First-principles data

[MACE-MPA-0 (machine-learned potential)] Cs2TaVCl12 in P2/m: ω_max(Γ) of the simulation cell = 354.2 cm-1, formation energy referenced to the C2/m phases of CsVCl6 and CsTaCl6 = 2.275 meV atom⁻¹
[r2SCAN+rVV10+SOC] Ti4MoBi in C2/m: density of states within about 0.4 eV of the Fermi energy = 0.762 states/eV per atom
[SevenNet-0 (machine-learned potential)] Ti2Co3Ge in P6_3/mmc, (10-10) face, 4.2 Å film: E_surf = 2.2 J/m^2
[DFT (PBEsol)] orthorhombic MnAl6, germanium incorporated on the manganese sublattice (Ge_Mn), 1 in 6: ΔE_sub = 2.8 eV
[OFR2] UPTe in I4/mmm, neutral P-on-Te antisite, 30-atom cell, from the pure elements (remark: doubtful: it includes the strain energy of another functional's geometry): formation energy E_f = 0.2 eV
[DFT (PBEsol)] Ni6SnSe2 in I4mm, (100) face, 3.6 Å film: density of states within about 0.2 eV of the Fermi energy = 1.184 states/eV per atom
[BEEF-vdW] Ca2MgAg3 in P-3m1, (10-10) face, 4.3 Å film (remark: doubtful: it includes the strain energy of another functional's geometry): E_surf = 0.7 J/m^2
[HISS] AgSbS2 (silver antimony sulfide) in Pnma, (100) face, 9.3 Å film: ionization potential = 6.4 eV